AlCo3Ge2 [P6/mmm] | PBEsol+DMFT | computed band gap: 0.00 eV
AsCa4P11 [P1], biaxially strained by -2% in the (100) plane | GLLB-SC | computed band gap: 2.09 eV